With DD-PBE0 on HSE06 geometries, we obtain for an In vacancy paired with Zn incorporated on the In sublattice in bixbyite In2O3 (charge -1, spin 1/2, on the In site with 6 O at a mean 2.18 Å and the In site with 6 O at a mean 2.19 Å, about C1 symmetry, nucleus: In with 5 O at 2.09 to 2.20 Å, 3.36 Å from the atom with the most spin) (remark: the isotropic part lacks core polarization) an indium-115 isotropic HFC constant of -30.2 MHz and an axial component of the ¹¹⁵In hyperfine tensor, (A∥ − a_iso)/2 of 1.62 MHz.
Calculations on adsorbed CH3CH2CHC on Co/Si-terminated CoSi2(110) with RPBE//rev-vdW-DF2 (remark: the same calculation in rev-vdW-DF2 missed its lab check) yield an E_form using CH4 gas and H2 gas as references of 4.29 eV.
Calculations on the gas-phase dissociation SiCl2(NCMe)⁻ (in loosely held pieces) → SiCl(NCMe)⁻ + Cl (NCMe: acetonitrile) with ωB97M-V//ωB97X-D3(BJ) (remark: not checked against measurements) yield a dissociation energy (T = 0 K) of 3.87 eV.
With ωB97M-V/SMD//B3LYP-D4, we obtain for the aqueous cleavage of the Si-O bond of Si(OSiH3)2(OH)-OSiH3 (a cluster model of SiO2) by water (3 further explicit waters, in pure water, associative path) (remark: this method missed its lab check) an electronic complexation energy (reactant complex minus separated reactants) of -35.9 kJ mol⁻¹, an electronic energy of the first transition state (Si-O bond formation) relative to the separated reactants of -7.6 kJ mol⁻¹, an electronic energy of the first intermediate (adduct) relative to the separated reactants of -9.1 kJ mol⁻¹, a second-step (H transfer) transition-state electronic energy relative to the reactants at infinite separation of 18.0 kJ mol⁻¹, an electronic energy of the second intermediate (adduct) relative to the isolated reactants of 10.3 kJ mol⁻¹ and an electronic energy of TS3 (H transfer) relative to the separated reactants of 15.8 kJ mol⁻¹.
With ωB97M-V/SMD//B3LYP-D4, we obtain for Ge–Si bond cleavage in GeH(GeH3)(SiH3)-SiH3 (a cluster model of SiGe) by OH⁻ in aqueous solution (direct reaction in 1 M etchant without forming an adduct, 3 extra explicit solvent waters) (remark: this method missed its lab check) a ΔG of the reactant complex vs. separated reactants (25 °C) of 31.1 kJ mol⁻¹, a G_rel of the intermediate after bond scission and attachment of a new group to the center (25 °C, reference: separated reactants) of 113.6 kJ mol⁻¹, a Gibbs free energy of the second transition state (H transfer) relative to the separated reactants at 25 °C of 126.7 kJ mol⁻¹ and a free energy of the product complex with respect to the isolated reactants at 25 °C of 33.9 kJ mol⁻¹.
With HSE06 (relaxed in HSE06), we obtain for one excess H2O in molecular or dissociated (2 OH) form in a-InGaZnO4 with its density lowered to 5.53 g/cm³ (at a site beside a void where it rests at charge 0 as two hydroxyls, with O bonded to Ga at 1.97 Å, In at 2.15 Å, and O bonded to Ga at 1.93 Å, In at 2.16 Å) (remark: a learned potential made the glass; not checked against measurements, and a related check on crystals missed; one site in one model) an energy of the dissociated state (two OH groups) relative to the molecular state of -0.02 eV.
With transition-state theory on PBE0-D3(BJ), we obtain for the gas-phase reaction As(OMe)3 + H2O → As(OH)(OMe)2 + MeOH (remark: not checked against measurements; the barrier from the reactants' complex may be much higher) a log10 of the pseudo-first-order rate constant in s⁻¹ at 100 Pa of co-reactant and 200 °C of -8.6, a log10 of the pseudo-first-order rate constant in s⁻¹ at 100 Pa of co-reactant and 300 °C of -6.8 and a log10 of the pseudo-first-order rate constant in s⁻¹ at 100 Pa of co-reactant and 400 °C of -5.4.
With ωB97M-V/SMD//B3LYP-D4, we obtain for Ge–O bond cleavage in Ge(OH)F2-OGe(OH)3 (a cluster model of GeO2) by HF2⁻ in aqueous solution (explicit solvation by 3 further H2O, 1 mol dm⁻³ etchant, by an associative mechanism) (remark: this method missed its lab check) a ΔG of the reactant complex vs. separated reactants (25 °C) of 6.1 kJ mol⁻¹, a G_rel of the Ge–F bond-forming, H-transfer transition state TS1 (25 °C, zero at separated reactants) of 19.7 kJ mol⁻¹, a free energy of intermediate 1 (adduct) at 25 °C with respect to the separated reactants of -39.3 kJ mol⁻¹, a Gibbs free energy ΔG at 25 °C of the second transition state, in which the Ge–F bond forms and hydrogen is transferred, referenced to infinitely separated reactants of -20.6 kJ mol⁻¹, a free energy of intermediate 2 (an adduct) with respect to the isolated reactants at 25 °C of -55.0 kJ mol⁻¹ and a Gibbs free energy change at 25 °C from the isolated reactants to the third transition state (transfer of hydrogen) of -42.3 kJ mol⁻¹.